Simulation summary

RhSbS(210) slab in P2₁3, outermost layer S, subsurface S and 2 Rh, from the bulk band edges / HSE06 / electron affinity χ: 4.09 eV
chalcopyrite GaInP₂, In antisite on the Ga site, optimal growth conditions for forming the defect / r²SCAN with HSE06 band edges / defect formation energy with EF halfway between the VBM and CBM: 0.09 eV